Relaxed structures from a DFT study of a P vacancy near the interface of pseudomorphic In0.5Ga0.5As on InP(001)

They can include metastable forms and reference structures, such as a clean host or a free molecule. Learned potentials proposed many of the starting structures, and made any amorphous part.

A periodic cell (As56Ga24In72P39, net moment 1 μB), relaxed in r2SCAN:
191
Lattice="11.8138 0 0 0 11.8138 0 0 0 35.5036" pbc="T T T"
As 4.371 1.568 0.749
As 10.276 1.565 0.746
As 7.434 4.333 0.743
As 4.368 7.471 0.746
As 10.274 7.473 0.75
As 1.525 10.24 0.738
As 1.528 4.334 0.751
As 7.434 10.241 0.751
In 5.904 -0.001 2.193
Ga 2.951 2.951 2.228
Ga 8.856 2.951 2.223
In 5.904 5.904 2.189
In 11.81 5.905 2.193
Ga 2.946 8.858 2.221
Ga 8.856 8.858 2.228
In 11.813 11.811 2.188
As 1.599 1.457 3.676
As 7.507 1.458 3.677
As 4.303 4.446 3.677
As 10.208 4.444 3.676
As 1.599 7.365 3.677
As 7.506 7.364 3.677
As 4.3 10.351 3.674
As 10.211 10.353 3.676
In -0.001 2.953 5.133
In 5.907 2.953 5.134
In 0 8.861 5.133
In 5.905 8.86 5.133
Ga 8.861 0 5.159
Ga 2.953 5.907 5.16
Ga 8.859 5.905 5.159
Ga 2.952 11.812 5.159
As 4.319 1.476 6.615
As 10.226 1.476 6.617
As 1.589 4.429 6.616
As 7.496 4.429 6.616
As 4.319 7.384 6.617
As 10.226 7.383 6.615
As 1.589 10.336 6.616
As 7.496 10.336 6.616
In 0.003 0 8.097
In 5.908 0.001 8.097
Ga 2.956 2.953 8.079
Ga 8.862 2.954 8.079
In 0.002 5.909 8.097
In 5.909 5.908 8.096
Ga 2.955 8.861 8.079
Ga 8.864 8.86 8.079
As 1.6 1.485 9.557
As 7.506 1.486 9.557
As 4.315 4.422 9.556
As 10.22 4.423 9.556
As 1.6 7.393 9.557
As 7.507 7.391 9.556
As 4.312 10.33 9.557
As 10.223 10.328 9.558
Ga 2.957 0.002 11.021
Ga 8.865 0.002 11.017
In 0.005 2.955 11.036
In 5.914 2.957 11.04
Ga 2.959 5.908 11.017
Ga 8.865 5.908 11.02
In 0.009 8.864 11.043
In 5.912 8.863 11.035
As 4.324 1.463 12.498
As 10.23 1.463 12.495
As 1.594 4.448 12.494
As 7.503 4.448 12.503
As 4.326 7.368 12.494
As 10.232 7.369 12.498
As 1.597 10.357 12.507
As 7.502 10.355 12.494
Ga 2.959 2.958 13.935
Ga 8.87 2.954 13.942
Ga 2.971 8.862 13.941
Ga 8.868 8.865 13.936
In 0 0.005 14.006
In 5.914 0.001 13.999
In 0.009 5.908 13.999
In 5.913 5.912 14.003
As 1.61 1.515 15.435
As 7.518 1.507 15.438
As 4.308 4.403 15.436
As 10.226 4.396 15.44
As 1.61 7.422 15.43
As 7.519 7.424 15.435
As 4.331 10.299 15.445
As 10.208 10.31 15.441
In 5.913 2.955 16.933
Ga 2.96 5.919 16.869
Ga 8.874 5.915 16.864
In 0.013 8.872 16.936
Ga 2.961 11.809 16.858
Ga 8.854 11.812 16.889
In 0.015 2.956 16.955
In 5.949 8.873 16.971
As 4.378 1.365 18.346
As 7.46 4.534 18.344
As 10.289 1.361 18.368
As 1.553 4.548 18.371
As 4.372 7.302 18.36
As 10.282 7.302 18.357
As 1.551 10.445 18.358
As 7.481 10.437 18.435
In 2.971 2.942 19.902
In 8.866 2.949 19.899
In 5.926 5.921 19.947
In 2.965 8.879 19.932
In 0.006 5.942 19.975
In 8.956 8.879 19.997
In 0.006 11.795 19.994
In 5.865 11.804 20.011
P 1.467 1.513 21.411
P 7.404 1.477 21.406
P 4.472 4.389 21.382
P 10.33 4.432 21.391
P 1.491 7.428 21.437
P 7.375 7.436 21.408
P 4.34 10.366 21.502
P 10.511 10.256 21.561
In 2.982 5.884 22.823
In 8.892 11.774 22.846
In 5.932 2.942 22.889
In 0.003 2.992 22.871
In 8.86 5.934 22.855
In 5.881 8.882 22.894
In 2.785 0.011 23.05
In 0.28 8.881 23.207
P 10.349 1.473 24.309
P 1.484 4.454 24.342
P 7.388 4.453 24.341
P 4.382 7.399 24.326
P 7.385 10.348 24.345
P 4.431 1.492 24.351
P 10.346 7.373 24.355
In 2.636 8.896 25.527
In 0.103 0.032 25.712
In 8.841 2.934 25.815
In 2.975 2.987 25.808
In 5.889 5.938 25.81
In 11.78 5.88 25.836
In 8.872 8.863 25.801
In 5.86 11.786 25.814
P 4.269 10.268 27.127
P 10.415 10.358 27.202
P 7.361 1.449 27.273
P 1.505 1.481 27.265
P 4.442 4.45 27.294
P 10.308 4.401 27.297
P 1.451 7.386 27.259
P 7.377 7.401 27.276
In 2.948 5.927 28.745
In 5.814 8.867 28.669
In 11.81 8.858 28.742
In 2.959 11.777 28.725
In 8.886 11.804 28.715
In 5.905 2.945 28.757
In 11.798 2.932 28.755
In 8.839 5.909 28.76
P 4.413 1.464 30.21
P 10.324 1.465 30.23
P 1.475 4.419 30.209
P 7.379 4.417 30.235
P 4.412 7.402 30.226
P 10.32 7.396 30.219
P 1.475 10.326 30.226
P 7.358 10.316 30.151
In 2.944 2.942 31.711
In 8.855 2.947 31.728
In 5.894 5.909 31.683
In 11.805 5.905 31.676
In 2.942 8.864 31.732
In 8.822 8.861 31.694
In 5.914 11.805 31.66
In 11.809 11.801 31.692
P 1.464 1.45 33.184
P 7.369 1.444 33.179
P 4.423 4.446 33.175
P 10.34 4.451 33.181
P 1.461 7.355 33.183
P 7.367 7.361 33.181
P 10.316 10.348 33.17
P 4.441 10.362 33.177
In 5.899 2.949 34.635
In 11.81 2.951 34.642
In 5.9 8.86 34.643
In 11.795 8.856 34.633
In 2.945 5.901 34.691
In 8.854 5.907 34.689
In 2.955 11.812 34.69
In 8.853 11.808 34.693

A periodic cell (As56Ga24In72P39, charge -4, net moment 1 μB), relaxed in r2SCAN:
191
Lattice="11.8138 0 0 0 11.8138 0 0 0 35.5036" pbc="T T T"
As 4.367 1.553 0.741
As 10.273 1.555 0.74
As 1.522 4.325 0.741
As 7.429 4.325 0.742
As 4.365 7.461 0.74
As 10.272 7.46 0.741
As 1.523 10.231 0.744
As 7.428 10.231 0.741
Ga 2.949 2.943 2.211
Ga 8.853 2.941 2.213
In 5.899 5.895 2.181
In 11.807 5.896 2.18
Ga 2.945 8.847 2.214
Ga 8.855 8.85 2.212
In 5.901 11.803 2.18
In 11.807 11.803 2.182
As 7.501 1.448 3.676
As 1.595 1.45 3.673
As 4.296 4.435 3.675
As 10.203 4.435 3.673
As 1.593 7.355 3.677
As 7.501 7.356 3.674
As 4.296 10.342 3.672
As 10.203 10.342 3.675
In 11.812 2.949 5.13
In 5.906 2.95 5.13
In -0.001 8.857 5.131
In 5.905 8.856 5.13
Ga 2.954 5.903 5.152
Ga 8.858 5.902 5.152
Ga 2.951 11.809 5.152
Ga 8.861 11.81 5.151
As 4.316 1.471 6.613
As 10.223 1.471 6.614
As 1.584 4.43 6.613
As 7.491 4.428 6.615
As 4.316 7.378 6.614
As 10.223 7.378 6.613
As 1.585 10.335 6.615
As 7.492 10.337 6.613
In 0.004 0.004 8.099
In 5.911 0.004 8.099
Ga 2.957 2.958 8.076
Ga 8.868 2.959 8.078
In 0.004 5.912 8.1
In 5.911 5.911 8.098
Ga 2.961 8.867 8.079
Ga 8.865 8.865 8.077
As 1.597 1.493 9.559
As 7.506 1.493 9.559
As 4.312 4.426 9.559
As 10.22 4.427 9.562
As 1.6 7.399 9.56
As 7.505 7.399 9.559
As 4.314 10.335 9.563
As 10.219 10.332 9.56
Ga 2.961 0.016 11.024
Ga 8.867 0.011 11.027
In 0.008 2.965 11.049
In 5.915 2.965 11.048
Ga 2.961 5.917 11.027
Ga 8.87 5.922 11.025
In 0.009 8.872 11.049
In 5.916 8.871 11.049
As 4.325 1.471 12.504
As 10.231 1.471 12.503
As 1.594 4.459 12.505
As 7.502 4.463 12.501
As 4.325 7.377 12.503
As 10.232 7.378 12.505
As 1.594 10.372 12.501
As 7.501 10.366 12.505
Ga 8.868 2.971 13.95
Ga 2.965 8.881 13.948
In 0.004 0.013 14.021
In 5.911 0.012 14.021
Ga 2.962 2.967 13.953
In 0.01 5.923 14.021
In 5.916 5.922 14.021
Ga 8.874 8.879 13.952
As 1.61 1.521 15.442
As 7.514 1.527 15.44
As 4.31 4.41 15.443
As 10.222 4.407 15.445
As 1.609 7.445 15.435
As 7.518 7.438 15.441
As 4.316 10.311 15.45
As 10.215 10.318 15.45
Ga 2.952 0.002 16.896
Ga 8.851 0.013 16.901
Ga 2.959 5.932 16.883
Ga 8.876 5.931 16.886
In 0.011 2.964 16.974
In 5.905 2.957 16.965
In 0.017 8.887 16.972
In 5.934 8.883 16.986
As 4.368 1.371 18.371
As 10.283 1.371 18.373
As 7.457 4.545 18.354
As 1.552 4.557 18.361
As 4.365 7.31 18.37
As 10.277 7.313 18.371
As 1.551 10.452 18.395
As 7.456 10.463 18.415
In 2.933 2.94 19.939
In 8.857 2.953 19.929
In 11.808 0.005 20.046
In 5.915 5.926 19.978
In 0.02 5.95 19.997
In 2.967 8.871 19.999
In 8.934 8.918 20.001
In 5.834 11.777 20.055
P 1.485 1.502 21.443
P 7.376 1.485 21.408
P 4.459 4.388 21.392
P 10.324 4.444 21.392
P 7.381 7.439 21.407
P 1.455 7.436 21.459
P 10.474 10.256 21.547
P 4.31 10.382 21.549
In 2.972 5.904 22.839
In 5.9 2.926 22.928
In 11.793 2.971 22.877
In 8.866 5.946 22.888
In 5.868 8.878 22.901
In 8.9 11.802 22.857
In 0.379 9.035 23.314
In 2.563 11.665 23.267
P 4.39 1.453 24.325
P 10.35 1.469 24.344
P 1.483 4.44 24.344
P 7.391 4.439 24.342
P 4.409 7.376 24.349
P 10.371 7.399 24.32
P 7.39 10.347 24.347
In 0.347 11.69 25.428
In 2.607 8.969 25.454
In 2.972 2.949 25.817
In 8.857 2.925 25.8
In 5.906 5.926 25.802
In 11.788 5.908 25.817
In 8.917 8.874 25.799
In 5.848 11.796 25.802
P 10.468 10.407 27.149
P 1.456 1.462 27.245
P 4.305 10.259 27.155
P 7.372 1.443 27.276
P 4.444 4.441 27.295
P 10.32 4.408 27.293
P 1.488 7.378 27.258
P 7.39 7.408 27.274
In 0.009 2.924 28.725
In 5.908 2.933 28.735
In 2.935 5.913 28.733
In 8.85 5.911 28.735
In 5.842 8.888 28.669
In 11.804 8.864 28.67
In 2.952 11.796 28.67
In 8.919 11.768 28.666
P 4.413 1.456 30.21
P 10.325 1.463 30.216
P 1.476 4.41 30.232
P 7.382 4.415 30.227
P 4.423 7.392 30.217
P 10.333 7.399 30.211
P 1.476 10.321 30.199
P 7.385 10.319 30.174
In 5.915 11.795 31.641
In 2.945 2.928 31.697
In 8.858 2.935 31.697
In 5.893 5.902 31.663
In 11.806 5.904 31.658
In 2.941 8.859 31.688
In 8.837 8.852 31.68
In 11.811 11.792 31.654
P 1.462 1.432 33.181
P 7.37 1.439 33.174
P 4.425 4.436 33.173
P 10.335 4.442 33.173
P 1.464 7.356 33.176
P 7.37 7.351 33.177
P 4.434 10.349 33.167
P 10.328 10.342 33.169
In 5.899 2.939 34.622
In 11.806 2.94 34.62
In 5.895 8.85 34.62
In 11.801 8.85 34.623
In 2.943 5.894 34.67
In 8.852 5.893 34.672
In 2.951 11.795 34.672
In 8.853 11.798 34.671

A periodic cell (As56Ga24In72P39, charge -3), relaxed in r2SCAN:
191
Lattice="11.8138 0 0 0 11.8138 0 0 0 35.5036" pbc="T T T"
As 4.372 1.572 0.75
As 10.282 1.573 0.756
As 1.533 4.339 0.751
As 7.44 4.338 0.756
As 4.37 7.481 0.756
As 10.279 7.482 0.75
As 1.533 10.246 0.757
As 7.439 10.245 0.751
In 0.002 0.004 2.188
In 5.906 0.002 2.183
Ga 2.953 2.955 2.221
Ga 8.86 2.955 2.224
In -0.001 5.91 2.182
In 5.906 5.91 2.185
Ga 2.95 8.861 2.225
Ga 8.859 8.862 2.222
As 1.603 1.462 3.681
As 7.508 1.459 3.679
As 4.305 4.45 3.679
As 10.212 4.451 3.679
As 1.6 7.365 3.681
As 7.509 7.367 3.679
As 4.305 10.357 3.679
As 10.212 10.357 3.679
In 0 2.956 5.131
In 5.907 2.954 5.131
In -0.001 8.862 5.132
In 5.907 8.863 5.131
Ga 2.955 0.002 5.159
Ga 8.86 0 5.157
Ga 2.953 5.907 5.158
Ga 8.861 5.908 5.159
As 4.32 1.478 6.617
As 10.226 1.477 6.613
As 1.589 4.431 6.615
As 7.496 4.43 6.615
As 4.319 7.385 6.613
As 10.226 7.385 6.617
As 1.589 10.338 6.615
As 7.496 10.338 6.615
In 0 0.001 8.098
In 5.908 0 8.1
Ga 2.953 2.955 8.079
Ga 8.862 2.953 8.079
In 0.001 5.907 8.099
In 5.907 5.908 8.098
Ga 2.955 8.86 8.078
Ga 8.861 8.861 8.08
As 1.595 1.489 9.55
As 7.506 1.486 9.553
As 4.312 4.421 9.553
As 10.22 4.419 9.552
As 1.599 7.392 9.551
As 7.503 7.394 9.551
As 4.312 10.327 9.552
As 10.219 10.327 9.553
Ga 2.952 0.001 11.015
Ga 8.862 -0.001 11.022
In 0 2.953 11.047
In 5.909 2.953 11.044
Ga 2.955 5.907 11.023
Ga 8.861 5.907 11.017
In 0.004 8.859 11.043
In 5.908 8.86 11.046
As 4.319 1.454 12.484
As 10.227 1.455 12.493
As 1.59 4.449 12.492
As 7.498 4.451 12.488
As 4.319 7.364 12.492
As 10.229 7.362 12.486
As 1.591 10.359 12.486
As 7.497 10.356 12.492
Ga 2.956 2.948 13.94
Ga 8.86 2.954 13.942
Ga 2.957 8.868 13.941
Ga 8.869 8.859 13.94
In 0 5.907 14.014
In 5.91 5.906 14.012
In 5.901 11.811 14.011
In 11.812 11.804 14.015
As 1.611 1.498 15.422
As 7.501 1.515 15.422
As 4.307 4.39 15.422
As 10.215 4.389 15.429
As 1.595 7.437 15.418
As 7.517 7.419 15.422
As 4.315 10.294 15.438
As 10.208 10.297 15.437
Ga 2.951 5.92 16.854
Ga 8.867 5.911 16.878
Ga 2.953 11.802 16.89
Ga 8.837 11.81 16.882
In 0.006 2.936 16.95
In 5.901 2.946 16.962
In 0.004 8.865 16.976
In 5.939 8.865 16.971
As 10.255 1.367 18.342
As 1.549 4.536 18.311
As 4.382 7.275 18.332
As 4.374 1.359 18.366
As 7.453 4.53 18.351
As 10.257 7.289 18.367
As 1.547 10.439 18.376
As 7.458 10.444 18.398
In 8.85 2.941 19.942
In 2.952 2.969 19.914
In 2.993 8.848 19.946
In 11.781 0.003 20.001
In 5.918 5.912 19.987
In 11.811 5.882 19.963
In 8.913 8.896 20.01
In 5.862 11.774 20.053
P 1.499 7.348 21.348
P 7.4 1.464 21.436
P 1.435 1.559 21.351
P 4.47 4.382 21.412
P 10.307 4.427 21.417
P 7.353 7.437 21.43
P 10.478 10.244 21.514
P 4.315 10.373 21.498
In 11.785 2.944 22.902
In 2.981 5.916 22.858
In 8.873 5.968 22.915
In 5.826 8.885 22.923
In 8.945 11.784 22.89
In 5.888 2.89 22.953
In 0.535 9.033 23.105
In 2.421 11.623 23.068
P 4.308 1.385 24.267
P 1.48 4.44 24.342
P 10.443 7.465 24.262
P 7.386 10.345 24.347
P 10.472 1.355 24.415
P 7.386 4.436 24.354
P 4.285 7.486 24.409
In 2.368 9.056 25.636
In 0.574 11.619 25.659
In 2.987 2.946 25.793
In 8.892 2.877 25.778
In 11.771 5.917 25.791
In 5.872 5.981 25.777
In 8.952 8.885 25.776
In 5.81 11.792 25.778
P 4.291 10.266 27.18
P 10.462 10.414 27.189
P 7.354 1.438 27.254
P 1.514 1.55 27.346
P 10.307 4.413 27.276
P 4.454 4.453 27.277
P 1.425 7.324 27.338
P 7.402 7.426 27.251
In 2.989 0.008 28.718
In 5.92 2.949 28.72
In 8.839 5.918 28.72
In 5.856 8.898 28.659
In 11.769 8.861 28.72
In 8.899 11.782 28.667
In 11.808 2.98 28.756
In 2.951 5.894 28.751
P 4.443 1.489 30.243
P 10.317 1.479 30.22
P 7.386 4.425 30.232
P 4.433 7.404 30.218
P 10.306 7.392 30.243
P 1.479 10.332 30.212
P 7.383 10.33 30.188
P 1.479 4.429 30.273
In 5.931 0 31.659
In 2.952 2.941 31.72
In 8.862 2.951 31.706
In 5.9 5.915 31.665
In 11.809 5.928 31.683
In 2.95 8.871 31.691
In 8.829 8.866 31.698
In 11.812 11.81 31.652
P 1.463 1.442 33.195
P 7.381 1.456 33.197
P 4.436 4.457 33.192
P 10.341 4.457 33.193
P 1.473 7.379 33.196
P 7.368 7.361 33.197
P 4.442 10.366 33.181
P 10.333 10.361 33.179
In -0.001 2.954 34.629
In 5.907 2.957 34.632
In 5.899 8.864 34.631
In 11.808 8.874 34.629
In 8.865 0.002 34.683
In 2.951 5.913 34.68
In 8.857 5.909 34.684
In 2.955 11.808 34.68

A periodic cell (As56Ga24In72P39, charge -2, net moment 1 μB), relaxed in r2SCAN:
191
Lattice="11.8138 0 0 0 11.8138 0 0 0 35.5036" pbc="T T T"
As 4.372 1.572 0.746
As 10.279 1.572 0.746
As 1.53 4.338 0.747
As 7.437 4.338 0.745
As 4.369 7.478 0.746
As 10.276 7.479 0.746
As 1.529 10.245 0.744
As 7.437 10.244 0.747
In 0.001 0.003 2.182
In 5.905 0.002 2.183
Ga 2.952 2.955 2.22
Ga 8.858 2.955 2.219
In 5.905 5.908 2.182
In 11.811 5.909 2.183
Ga 2.948 8.86 2.218
Ga 8.857 8.862 2.22
As 1.601 1.461 3.676
As 7.508 1.46 3.676
As 4.304 4.449 3.676
As 10.21 4.449 3.675
As 1.599 7.366 3.677
As 7.507 7.367 3.676
As 4.302 10.355 3.674
As 10.212 10.357 3.675
In 0 2.955 5.131
In 5.907 2.955 5.13
In -0.001 8.862 5.131
In 5.906 8.863 5.13
Ga 2.953 0.001 5.157
Ga 8.86 0.001 5.157
Ga 2.953 5.908 5.157
Ga 8.86 5.908 5.157
As 4.319 1.478 6.616
As 10.226 1.478 6.615
As 1.589 4.431 6.616
As 7.495 4.431 6.616
As 4.319 7.385 6.615
As 10.226 7.385 6.616
As 1.589 10.338 6.616
As 7.496 10.338 6.616
In 0.001 0.001 8.1
In 5.908 0.001 8.1
Ga 2.955 2.955 8.08
Ga 8.862 2.954 8.08
In 0.001 5.908 8.1
In 5.908 5.908 8.099
Ga 2.955 8.862 8.081
Ga 8.862 8.861 8.081
As 1.597 1.488 9.556
As 7.505 1.487 9.557
As 4.314 4.421 9.557
As 10.22 4.421 9.556
As 1.599 7.393 9.556
As 7.505 7.393 9.556
As 4.312 10.329 9.557
As 10.222 10.327 9.559
Ga 2.953 0.002 11.023
Ga 8.863 0 11.024
In 0.002 2.954 11.046
In 5.911 2.955 11.047
Ga 2.957 5.908 11.024
Ga 8.863 5.908 11.023
In 0.007 8.861 11.049
In 5.91 8.861 11.046
As 4.322 1.458 12.496
As 10.228 1.458 12.499
As 1.591 4.449 12.497
As 7.5 4.45 12.499
As 4.323 7.365 12.497
As 10.229 7.364 12.497
As 1.594 10.359 12.501
As 7.499 10.356 12.498
Ga 2.956 2.953 13.946
Ga 8.864 2.953 13.95
Ga 2.966 8.867 13.948
Ga 8.868 8.862 13.946
In 0.004 5.906 14.015
In 5.911 5.908 14.016
In 5.907 11.813 14.014
In 11.809 11.808 14.019
As 1.611 1.501 15.432
As 7.508 1.51 15.438
As 4.306 4.396 15.436
As 10.221 4.389 15.442
As 1.601 7.434 15.427
As 7.516 7.422 15.435
As 10.204 10.303 15.449
As 4.326 10.294 15.45
Ga 2.955 5.926 16.867
Ga 8.87 5.914 16.879
Ga 2.957 11.802 16.885
Ga 8.838 11.808 16.904
In 0.008 2.935 16.96
In 5.904 2.947 16.959
In 0.008 8.871 16.967
In 5.949 8.869 16.989
As 1.551 4.538 18.332
As 4.377 1.354 18.365
As 10.274 1.353 18.368
As 7.455 4.532 18.351
As 4.37 7.298 18.357
As 10.265 7.301 18.368
As 1.549 10.441 18.378
As 7.465 10.441 18.444
In 8.85 2.936 19.925
In 2.959 2.957 19.907
In 5.922 5.923 19.969
In 11.812 5.901 19.96
In 2.978 8.872 19.969
In 8.952 8.898 20.033
In 11.808 11.802 20.025
In 5.835 11.773 20.07
P 7.404 1.456 21.426
P 1.446 1.56 21.38
P 4.482 4.376 21.39
P 10.301 4.438 21.396
P 1.498 7.358 21.381
P 7.354 7.45 21.422
P 10.528 10.236 21.578
P 4.274 10.394 21.558
In 2.991 5.88 22.838
In 5.917 2.91 22.923
In 11.778 2.98 22.884
In 8.848 5.95 22.884
In 5.838 8.895 22.916
In 8.934 11.781 22.884
In 0.442 8.877 23.21
In 2.513 11.777 23.164
P 4.371 1.454 24.312
P 1.481 4.442 24.343
P 7.388 4.438 24.35
P 10.377 7.396 24.314
P 7.387 10.346 24.348
P 10.411 1.426 24.374
P 4.348 7.417 24.366
In 2.463 8.896 25.522
In 0.476 11.754 25.533
In 8.863 2.898 25.796
In 2.992 2.98 25.818
In 11.765 5.881 25.819
In 5.897 5.958 25.796
In 8.934 8.894 25.795
In 5.822 11.784 25.791
P 4.242 10.251 27.116
P 10.502 10.427 27.133
P 7.353 1.433 27.261
P 1.504 1.533 27.307
P 10.295 4.401 27.296
P 4.462 4.462 27.296
P 1.43 7.331 27.312
P 7.397 7.429 27.259
In 5.818 8.894 28.638
In 8.925 11.78 28.65
In 5.917 2.94 28.737
In 8.836 5.923 28.738
In 11.785 8.879 28.7
In 2.965 11.8 28.695
In 11.804 2.957 28.755
In 2.95 5.906 28.756
P 7.375 10.328 30.142
P 4.425 1.469 30.217
P 10.318 1.468 30.218
P 1.476 4.424 30.25
P 7.384 4.423 30.232
P 4.425 7.41 30.218
P 10.318 7.407 30.22
P 1.477 10.331 30.209
In 5.931 11.808 31.64
In 2.949 2.936 31.708
In 8.861 2.948 31.707
In 5.896 5.916 31.666
In 11.807 5.927 31.67
In 2.945 8.873 31.701
In 8.82 8.868 31.677
In 11.811 11.805 31.661
P 1.463 1.443 33.187
P 7.375 1.451 33.182
P 4.429 4.452 33.178
P 10.341 4.458 33.18
P 1.467 7.373 33.187
P 7.368 7.364 33.183
P 4.447 10.368 33.17
P 10.321 10.355 33.167
In 5.903 2.955 34.625
In 11.812 2.955 34.627
In 5.899 8.864 34.629
In 11.799 8.869 34.624
In 8.859 -0.001 34.679
In 2.948 5.908 34.677
In 8.856 5.91 34.677
In 2.958 11.81 34.677

A periodic cell (As56Ga24In72P39, charge -1), relaxed in r2SCAN:
191
Lattice="11.8138 0 0 0 11.8138 0 0 0 35.5036" pbc="T T T"
As 4.374 1.572 0.743
As 10.278 1.569 0.736
As 1.531 4.337 0.743
As 7.438 4.337 0.733
As 4.373 7.476 0.736
As 10.278 7.474 0.742
As 1.531 10.243 0.729
As 7.438 10.244 0.743
In 5.905 0 2.184
Ga 2.952 2.955 2.219
Ga 8.858 2.953 2.214
In 5.906 5.906 2.179
In 11.812 5.906 2.184
Ga 2.953 8.864 2.212
Ga 8.859 8.86 2.219
In 11.811 11.809 2.176
As 1.599 1.457 3.67
As 7.508 1.46 3.672
As 4.304 4.449 3.674
As 10.209 4.446 3.673
As 1.602 7.369 3.67
As 7.506 7.365 3.672
As 4.303 10.354 3.672
As 10.211 10.354 3.673
In 5.906 2.954 5.13
In 11.812 2.952 5.129
In 0 8.861 5.13
In 5.905 8.86 5.13
Ga 2.951 0 5.155
Ga 8.859 0.001 5.157
Ga 2.952 5.909 5.156
Ga 8.858 5.907 5.156
As 4.316 1.477 6.615
As 10.224 1.477 6.617
As 1.586 4.43 6.616
As 7.494 4.43 6.616
As 4.316 7.385 6.617
As 10.224 7.384 6.615
As 1.587 10.337 6.616
As 7.493 10.337 6.616
In 0 0.001 8.101
In 5.905 0.001 8.1
Ga 2.952 2.953 8.082
Ga 8.859 2.954 8.082
In 5.906 5.907 8.1
In 11.812 5.909 8.101
Ga 2.951 8.861 8.083
Ga 8.859 8.861 8.081
As 1.596 1.484 9.563
As 7.5 1.487 9.561
As 4.31 4.421 9.56
As 10.215 4.423 9.56
As 1.593 7.395 9.563
As 7.502 7.392 9.56
As 4.309 10.329 9.561
As 10.216 10.329 9.56
Ga 8.859 0.002 11.025
In -0.001 2.955 11.046
Ga 2.952 5.907 11.025
Ga 8.858 5.907 11.029
In 5.906 8.86 11.046
Ga 2.953 11.811 11.032
In 5.905 2.955 11.051
In 11.812 8.866 11.052
As 4.318 1.46 12.509
As 10.223 1.462 12.502
As 1.588 4.449 12.503
As 7.494 4.45 12.511
As 4.319 7.365 12.504
As 10.223 7.367 12.506
As 1.588 10.355 12.515
As 7.494 10.356 12.502
In 0.003 0.016 14.02
In 5.909 -0.001 14.018
Ga 2.949 2.954 13.953
Ga 8.862 2.954 13.954
In 0.003 5.91 14.016
In 5.903 5.909 14.023
Ga 2.952 8.848 13.957
Ga 8.857 8.864 13.95
As 10.218 4.398 15.448
As 4.296 10.306 15.442
As 10.222 10.302 15.437
As 1.591 1.536 15.462
As 7.516 1.507 15.45
As 4.298 4.396 15.452
As 1.61 7.397 15.462
As 7.503 7.427 15.452
Ga 2.946 5.874 16.928
Ga 8.867 5.914 16.877
Ga 2.937 11.812 16.882
Ga 8.881 11.813 16.884
In 5.9 2.947 16.957
In 0.01 2.997 17.004
In 0.014 8.867 16.957
In 5.888 8.865 16.968
As 4.338 1.381 18.365
As 10.305 1.367 18.383
As 7.45 4.534 18.351
As 4.332 7.295 18.39
As 10.3 7.274 18.364
As 1.543 10.44 18.383
As 7.455 10.443 18.356
As 1.548 4.534 18.489
In 8.884 2.969 19.907
In 8.877 8.855 19.905
In 0.03 0.003 20.041
In 5.896 0.008 19.956
In 2.92 2.844 20.048
In 5.887 5.893 19.962
In 2.923 8.863 19.994
In 0.034 6.02 20.09
P 7.339 1.551 21.373
P 4.389 4.433 21.422
P 10.401 4.38 21.413
P 7.423 7.356 21.375
P 4.489 10.291 21.409
P 10.307 10.329 21.416
P 1.572 1.283 21.627
P 1.375 7.62 21.623
In 8.805 0.04 22.817
In 0.046 2.891 22.912
In 5.883 2.986 22.903
In 8.895 5.873 22.859
In 2.91 5.97 22.871
In 5.973 8.818 22.861
In 3.06 11.443 23.249
In 11.718 9.225 23.287
P 10.309 1.449 24.323
P 1.483 4.438 24.35
P 7.393 4.44 24.345
P 4.448 7.396 24.322
P 7.393 10.346 24.344
P 4.472 1.476 24.364
P 10.292 7.37 24.359
In 3.037 9.262 25.434
In 11.723 11.408 25.444
In 5.968 0.046 25.846
In 2.911 2.882 25.806
In 8.897 2.972 25.811
In 5.871 5.888 25.812
In 0.043 5.978 25.807
In 8.804 8.812 25.843
P 1.368 1.259 27.068
P 1.582 7.599 27.07
P 7.426 1.523 27.315
P 4.382 4.408 27.265
P 10.389 4.452 27.265
P 7.339 7.337 27.313
P 10.291 10.307 27.283
P 4.473 10.366 27.276
In 0.028 2.849 28.625
In 2.924 6.01 28.627
In 2.919 0.004 28.677
In 0.033 8.853 28.678
In 8.874 0.005 28.762
In 5.886 2.971 28.751
In 8.88 5.888 28.752
In 5.889 8.855 28.755
P 1.482 4.421 30.097
P 4.393 1.478 30.194
P 10.357 1.488 30.22
P 7.388 4.422 30.231
P 4.398 7.388 30.219
P 10.361 7.396 30.196
P 1.482 10.329 30.204
P 7.386 10.328 30.227
In 0.009 5.868 31.62
In 5.884 0 31.659
In 8.867 2.947 31.709
In 2.943 2.99 31.659
In 5.898 5.913 31.669
In 2.937 8.864 31.71
In 8.879 8.859 31.697
In 0.014 11.809 31.67
P 7.37 1.447 33.166
P 1.48 1.477 33.157
P 4.428 4.453 33.168
P 10.35 4.453 33.169
P 1.459 7.336 33.156
P 7.382 7.366 33.167
P 4.427 10.36 33.178
P 10.35 10.36 33.177
In 0.002 2.952 34.625
In 5.902 2.952 34.62
In 0.001 8.844 34.619
In 5.908 8.863 34.624
In 2.949 0.015 34.672
In 2.948 5.906 34.676
In 8.862 5.908 34.672
In 8.856 11.81 34.675
